Simulation summary

amorphous SiO2 with 1.4 free OH per nm², etch step (*O)2SiF2 + HF(g) → (*O)SiF3 + *OH (HF breaking the Si-O back bond, with a neighbouring group of the surface as the proton's relay; once the site has reacted with 1 HF), at the Si that starts bonded to F at 1.58, F at 1.58, O at 1.59 and O at 1.61 Å, whose 1.61 Å bond breaks, 1.45 nm² cell by rev-vdW-DF2//r2SCAN+rVV10 (remark: not checked against measurements; one patch of a glass that a learned potential made; one site of one small amorphous model; the surface is metastable, as it has a lower form) → adsorption energy E_ads before reaction (negative = exothermic) -0.48 eV